DFT results

According to rev-vdW-DF2, PbGeSnSSe2 in Amm2, orthorhombic has a formation energy per atom of -0.44 eV/atom.
According to DFT-PBEsol, Pb2SbBr in R-3m, rhombohedral has a formation energy per atom of -0.39 eV/atom.
At the PET-OMAD-S+D3(BJ) (machine-learned potential) level, Au4Se4BrCl3 in P1, triclinic shows a formation energy per atom of -0.13 eV/atom.
According to DFT-r2SCAN, Ta3Ru4Al in Cmmm has a formation energy per atom of -0.55 eV/atom.
At the MACE-MPA-0 (machine-learned potential) level, VIrGa in I4mm, tetragonal shows a formation energy per atom of -0.42 eV/atom.
According to vdW-DF-cx, CdZr in P4/nmm, tetragonal (remark: doubtful: it includes the strain energy of another functional's geometry) has a formation energy per atom of -0.14 eV/atom.
At the WC level, In2CO in I-42d, tetragonal (remark: doubtful: it includes the strain energy of another functional's geometry) shows a formation energy per atom of -0.17 eV/atom.
According to PET-OMAD-S (machine-learned potential), Pb2AsI in R-3m, rhombohedral has a formation energy per atom of -0.33 eV/atom.
According to DFT-r2SCAN, BaLa2Au in P4mm, tetragonal has a formation energy per atom of -0.36 eV/atom.
At the DFT (LDA) level, K2HgBr2Cl2 in C2/m, monoclinic shows a formation energy per atom of -1.56 eV/atom.
At the DFT-PBEsol level, BaTlO6I in P312 shows a formation energy per atom of -1.20 eV/atom.
At the DFT-PBEsol level, Sr2Ni4Si3Ge in Amm2, orthorhombic shows a formation energy per atom of -0.60 eV/atom.
At the PET-OMat-S (machine-learned potential) level, Mg2Cd2ZnTe5 in R3m, rhombohedral shows a formation energy per atom of -0.62 eV/atom.
At the DFT-r2SCAN level, CdBi2Te2Se2 in C2, monoclinic shows a formation energy per atom of -0.28 eV/atom.
At the RPA@r2SCAN level, AlIn3 in P63/mmc, hexagonal (remark: doubtful: it includes the strain energy of another functional's geometry) shows a formation energy per atom of 0.13 eV/atom.
At the DFT (LDA) level, RbNa2Sc3Te6 in Cm, monoclinic shows a formation energy per atom of -1.19 eV/atom.